Calculated properties

Calculations on Pd3Rh [Pm-3m] with r²SCAN (remark: doubtful: it includes the strain energy of another functional's geometry) yield a mixing enthalpy (reference states: Pd and Rh, both in space group Fm-3m) of 81.81 meV/atom. With LDA, we obtain for PdRh [P4/mmm] (remark: doubtful: it includes the strain energy of another functional's geometry) a mixing enthalpy (reference states: Pd and Rh, both in space group Fm-3m) of 102.1 meV/atom. With revPBE, we obtain for PdRh3 [Pm-3m] (remark: doubtful: it includes the strain energy of another functional's geometry) a mixing enthalpy (reference states: Pd and Rh, both in space group Fm-3m) of 93.05 meV/atom.